Computed values

Formula, System, Functional, Remark, Product-state length of the newly formed Ru–H bond [Å]
"amorphous Si3N4 with 4.3 NH2 and 4.3 NH per nm², carrying the product of Ru(dmbd)(CO)3 → Ru(dmbd)(CO)2* + CO", "reaction Ru(dmbd)(CO)2* + H2 → Ru(dmbd)(CO)(H2)* + CO (with the co-reactant's H-H bond parted), 1.16 nm² supercell", r2SCAN+rVV10, its edge-sharing tetrahedra may be unusually reactive; one patch of a glass that a learned potential made; the slab has a lower form, 1.63